DFT results

When Pt in an interstitial position (Pt<sub>i</sub>) in cristobalite-like germanium diselenide [I-42d] is calculated with r2SCAN+rVV10 with HSE06 band edges (remark: a lower state may be missing; such peaks were too low in GaN), the luminescence band maximum for radiative capture of a hole by the defect with charge -2 is 1.22 eV.
We ran PBEsol ΔSCF on r2SCAN+rVV10 geometries on a surface F atom (bonded to Si of the adsorbate; level with the adsorbate-free surface's top heavy atom) beside reacted SiH2I2 (split into FH2ISi (with F from the slab, with no bond to the surface) and I (on Si)) on Si(100)-(2×1), with one F on each dimer atom (coverage 0.85 per nm²) (remark: its lab check passed, but had no case like this; other products may be lower) and found that its F 1s binding energy (referenced to the vacuum level of the adsorbate-free surface, calibrated to one measured line) is 691.93 eV.
We ran r2SCAN on r2SCAN+rVV10 geometries on a C atom (in CH3AlCl; bonded to 3 H and Al) of reacted AlMe2Cl (split into CH3AlCl (on Ga and N) and CH3 (on Ga)) on clean GaN(10-10) (1.01 nm⁻² coverage) (remark: other products may be lower) and found that its net Bader charge of the carbon atom in the ground state is -0.72 e, its final-state Bader charge of C, including the core-hole charge is -1.39 e and its Bader electrons gained by the adsorbate upon core-hole creation (overestimates the charge transfer) is 0.19.
When the reaction SiH2Cl2* → SiHCl2* + H* on Si-terminated CoSi2(111) precovered with 1.8 PF3 per nm² (1.12 nm² cell) is calculated with RPBE//rev-vdW-DF2, the E<sub>TS</sub> − E(separately adsorbed products) is 1.22 eV and the apparent activation barrier, referenced to the gas-phase reactant is 0.81 eV.